Cr2NiRh5 (space group I4/mmm, no. 139)
functional: r2SCAN
calculated E_gap: 0.00 eV